At the DD-PBE0 on r2SCAN geometries level, Au interstitial in a-HfSiO4 (charge state q = +2, electron chemical potential at midgap, average over the cells' most stable sites) (remark: not checked against measurements; a learned potential made the glass) shows a solution energy (against a free Au atom) of 0.23 eV.
According to ωB97X-D3(BJ), the gas-phase ligand exchange Hf(N(CH3)2)3Cp + Al(CH3)3 → Hf(N(CH3)2)2(CH3)Cp + Al(N(CH3)2)(CH3)2 has a Hf-N distance (reacting bond in the first reactant) of 2.05 Å, a Hf-N Mayer bond order (reacting bond in the first reactant) of 1.04, a Hirshfeld charge on the Hf in the first reactant of 0.63 e, a Al-C distance (reacting bond in the second reactant) of 1.96 Å, a Al-C Mayer bond order (reacting bond in the second reactant) of 1.05 and a Hirshfeld charge on the Al in the second reactant of 0.59 e.
At the r2SCAN+rVV10 level, P21/c-phase ZrO2 with 6.25% of the cation sites taken by Al and 3.12% of the anion sites taken by Cl (0 GPa, Zr30Al2O62Cl2 quasirandom supercell, single configuration) shows a mean static permittivity (at fixed strain) of 19.4, a lowest principal static permittivity (at fixed strain) of 16.5, a middle principal static permittivity (at fixed strain) of 20.2 and a highest principal static permittivity (at fixed strain) of 21.7.
According to r2SCAN+rVV10, the reaction Si-H + CH3OH → Si-OCH3 + H2 of one molecule with one Si-H bond in hydrogenated amorphous silicon carbide (SiC:H) with 42% H (modelled as Si40C44H60) (at one 1.48 Å bond picked as typical, with the attacked Si bonded to 1 H, 1 C and 2 Si, and the leaving H to 1 Si) (remark: barely checked against measurements; the glass is a bond-switching model; probably about 0.2 eV too low, to judge by coupled cluster on molecules) has a transition-state energy (relative to the free gas and the empty glass) of 2.56 eV and an activation barrier (from the molecule's lowest state beside the bond) of 2.50 eV.
At the rev-vdW-DF2 level, the band of the symmetric Rh-C stretch of CH2 bonded to C and two Rh (mixed with the skeletal bend at CH2 bonded to C and two Rh; skeletal bend at Rh bonded to C and 9 Rh; one mode per cell) at the reacting site before the step Et* + H* → C2H6 (earlier: C2H6 dissociates at a bond to H) on adsorbate-free Rh(111) (1.0 nm² supercell) (remark: not checked against measurements) shows an infrared intensity (per cell, field normal to the surface) of 0.1 km/mol.
At the LAK on r2SCAN geometries level, a Zn atom (bonded to 4 O; 2.67 Å from the defect) at an O vacancy with one H 3.2 Å away (charge -1; as H on metal; the missing O was bonded to 4 Zn; the metals nearest to the vacant site are Zn at 1.5 Å, Zn at 1.6 Å, Zn at 2.0 Å, Zn at 2.7 Å and Zn at 3.2 Å) in amorphous oxide of In and Zn in the atomic ratio 1:3 (remark: such values missed their lab check; a learned potential made the glass; it may ionize in a larger cell; metals trap two of the electrons, and in HSE06 such forms are almost never as stable as charge +1) shows a quadrupole coupling C_Q of ⁶⁷Zn of 30.5 MHz.
At the optB86b-vdW on r2SCAN geometries level, Re diffusing interstitially in nickel disilicide [No. 225] (remark: not checked against measurements) shows a migration barrier (in all three dimensions) of 4.55 eV and a solution energy at the highest saddle (against bulk Re) of 5.46 eV.
According to HSE06 ΔSCF on r2SCAN+rVV10 geometries, a Cl atom (bonded to Hf, and to Hf of the surface; accepting an H bond from N; one of 2 alike) of intact adsorbed HfCl4 on aminated monoclinic HfO2(001), with 3.8 bridging NH2 and 3.8 bridging OH per nm² (coverage 0.95 per nm²) (remark: its lab check passed, but had no case like this; the surface is metastable, as it has a lower form) has a core-level Cl 2p3/2 binding energy (from the vacuum level of the adsorbate-free surface, calibrated to one measured line) of 203.12 eV.
According to RPBE//r2SCAN+rVV10, the etch step (*N)(*O)2Si(OH) + H2O(g) → (*O)2Si(OH)2 + *NH (H2O breaking the Si-N back bond) on amorphous Si2N2O with 1.7 NH2, 3.4 OH and 3.4 NH per nm² (at the Si that starts bonded to O at 1.62, O at 1.63, O at 1.63 and N at 1.71 Å, whose 1.71 Å bond breaks, 1.18 nm² cell) (remark: not checked against measurements; one patch of a glass that a learned potential made; one site of one small amorphous model; the surface is metastable, as it has a lower form) has an adsorption energy before reaction (negative if bound) of -0.43 eV and a reaction energy (from the separated reactants to the product, at the best site found) of 0.44 eV.
At the HSE06 level, Ti_Si near the interface of SiO2 with the polar (0001) and (000-1) faces of 4H-SiC (1.3 Å into the 4H-SiC from interface 2, the C face, (000-1), of 4H-SiC against SiO2, at a site bonded to 4 C, Fermi level at the VBM of 4H-SiC, against hcp Ti and Si) (remark: one site in one model; includes a wider rearrangement of the stack; a hybrid's energy for a metal is a doubtful reference; not checked against measurements) shows a formation energy (charge +2) of 2.08 eV.
At the r²SCAN level, an O atom (bonded to 1 Ga and 2 Zn; 3.65 Å from the defect) at an O vacancy holding two H (charge +2; as one H on metal and a hydroxyl; the missing O was bonded to 2 In and 2 Zn; nearest metals In at 1.9 Å, Zn at 2.1 Å, Zn at 2.2 Å, Ga at 3.1 Å and In at 3.2 Å) in amorphous 1:1:4 indium-gallium-zinc oxide (remark: not checked against measurements; a learned potential made the glass; without the cell's charged background, about 0.2 eV higher per unit of positive charge; with the core hole its sign may differ) shows an initial-state O 1s binding-energy shift (relative to its element's mean in the defect-free film) of -0.51 eV and an initial-state O 1s binding-energy shift (relative to the same atom without the defect) of 0.16 eV.
According to r²SCAN, a Ga atom (neighbours O at 1.84, 1.86, 1.91 and 1.94 Å; nearest metal Ga at 2.81 Å; 4.01 Å from the defect) at an O vacancy with two H 3.0 Å away (charge +1; as H2; the missing O was bonded to 1 Ga and 2 Zn; the metals nearest to the vacant site are Ga at 1.8 Å, Zn at 2.6 Å, Zn at 2.8 Å, In at 3.1 Å and Ga at 3.7 Å) in amorphous InGaZnO4 of low density (4.75 g/cm³) (remark: not checked against measurements; a learned potential made the glass; the structure isn't a minimum in HSE06; this method's Ga and In couplings were 30 to 70% too small in two measured radicals; the isotropic part lacks core polarization; this form is never the stable one in HSE06) has an isotropic ⁶⁹Ga hyperfine coupling of 33.1 MHz, a principal ⁶⁹Ga hyperfine value (smallest in size) of 31.7 MHz, a principal ⁶⁹Ga hyperfine value (middle in size) of 32.8 MHz and a principal ⁶⁹Ga hyperfine value (largest in size) of 34.6 MHz.
According to r2SCAN + harmonic transition-state theory, nitrogen vacancy near the HfO2/GaN(0001) interface (0.9 Å into the GaN from interface 2, the N face, (000-1), of GaN against HfO2, total charge +2, reaction: H in the N vacancy → the vacancy + H on a nearby anion) (remark: one path at one site in one model; only H's modes are counted; no tunnelling; not checked against measurements) has a kinetic isotope effect on the forward rate, hydrogen over deuterium (at 125 °C) of 1.7 and a kinetic isotope effect on the forward rate, hydrogen over deuterium (at 400 °C) of 1.5.
At the r2SCAN+rVV10 level, wurtzite-type GaN with lithium substituted on 12.5% and tantalum on 12.5% of the cation sites (fully relaxed, one Ga36Li6Ta6N48 SQS, lowest unconstrained polarization switching pathway found for 48 f.u.) shows a volume per cation site (at the transition state) of 23.68 Å³, a c/a ratio (at the transition state) of 1.579 and a calculated band gap (at the transition state) of 0.79 eV.
According to r2SCAN+rVV10//rev-vdW-DF2, the reaction Ir(EtCp)(CO)2* → Ir(cyclo[C(CHCH3)CHCHCHCH])(CO)2* + H* on Ir(111) precovered with 5.6 NH per nm² (1.61 nm² cell) (remark: the same calculation in rev-vdW-DF2 missed its lab check on clean surfaces' barriers; the layer has a lower arrangement that the search missed; the layer rearranges into a higher form than its reference, and a lower one may exist; the search may have missed a lower arrangement of the layer) has an energy of the transition state relative to the gas-phase reactant of -2.56 eV and an energy of the transition state less that on the clean surface, both relative to the gas of 1.04 eV.
According to PBEsol on r2SCAN geometries, Os diffusing by the vacancy mechanism in scandium trialuminide [No. 221] (occupying the Al lattice site, associated with a missing Al atom) (remark: not checked against measurements; activation energies built on it missed their lab check) has a migration barrier (in all three dimensions) of 2.33 eV and a top of the highest hop in which the guest moves (above the lowest guest-vacancy pair) of 2.33 eV.
At the r2SCAN+rVV10 level, one He atom in a-GeO2 (at rest in the lowest-energy site of one cell, centered 3.21 Å from the nearest atom of the pristine glass, shortest contact He–O 3.21 Å) (remark: a learned potential made the glass) shows a harmonic wavenumber of the guest with the glass held still (highest mode) of 80 cm-1.
According to PBEsol, a 3-atom Au cluster on Mo(110), with half a layer of O in threefold hollows (2×1) (unreacted with the surface) (remark: the same calculation in r2SCAN+rVV10 missed its lab check) has an energy of the heaped or upright form less the flat-lying form of 0.74 eV.
According to LC-ωPBE-D3(BJ)/SMD//B3LYP-D4 with no outer waters, the aqueous equilibrium [Pd(H2O)4]²⁺ + I⁻ ⇌ [PdI(H2O)3]⁺ + H2O (remark: the same calculation in ωB97M-V/SMD missed its lab check; the method's mean absolute error on like measurements is 10.4 log units) has a log10 of the binding constant at 25 °C of 14.6.
According to r2SCAN+rVV10 on rev-vdW-DF2 geometries, an ordered monolayer of C6H6O (R-OH → RO* + ½ H2, R = phenyl) on clean NiAl(110) surface (remark: not checked against measurements; a small difference, which magnifies errors) has a reaction energy per added molecule (on going from 3.46 to 4.33 per nm², negative if favourable) of -1.5 eV.
At the r2SCAN ΔSCF on r2SCAN+rVV10 geometries level, a C atom (in C2H5S; bonded to 2 H, C and S) of reacted EtSH (split into C2H5S (on Al) and H (on O)) on bare (1-102) surface of α-Al2O3 (adsorbed at a surface density of 0.82 × 10¹⁴ per cm²) (remark: not checked against measurements; other products may be lower) shows a core-level C 1s binding-energy shift (relative to C bonded to 2 H, C and S in gaseous EtSH) of -1.24 eV, an initial-state part of the C 1s shift (relative to C bonded to 2 H, C and S in gaseous EtSH) of -0.09 eV and a final-state (screening) part of the C 1s shift (relative to C bonded to 2 H, C and S in gaseous EtSH) of -1.15 eV.
At the DD-PBE0 on HSE06 geometries level, W on Ga's site in β-Ga2O3 [C2/m] (charge +1, spin 1, on the Ga site with 6 O at a mean 2.00 Å, about C1 symmetry, nucleus: Ga with 6 O at 1.91 to 2.14 Å, 3.16 Å from the atom with the most spin) shows a quadrupole coupling eQVzz/h of ⁶⁹Ga of 12.6 MHz and a net spin on the atom (in its Voronoi cell) of 0.009 electrons.
At the PBEsol on HSE06 geometries level, a Sc atom occupying a Si lattice site next to a B atom occupying a Si lattice site (Sc_Si–B_Si) in 4H-silicon carbide (4H polytype, charge -1, spin 1/2, on the hexagonal site of Si and the quasi-cubic site of Si, about Cs symmetry, nucleus: Si with 4 C at 1.87 to 1.90 Å, 1.88 Å from the atom with the most spin, mean of 2 alike) (remark: the isotropic part lacks core polarization) shows an isotropic ²⁹Si hyperfine coupling a of 19.8 MHz and an axial ²⁹Si hyperfine coupling b (A∥ = a + 2b) of -0.31 MHz.
At the HSE06 level, O-site N near the a-Al2O3/a-InGa3Zn2O8 interface (6.3 Å into the amorphous InGa3Zn2O8 from interface 1, at a site bonded to 1 Ga + 2 In + 1 Zn, Fermi level at the VBM of amorphous InGa3Zn2O8, against N2 molecules and O2 molecules) (remark: one site in one model; not converged with the cell's size; not checked against measurements) shows a formation energy (charge +1) of 2.46 eV.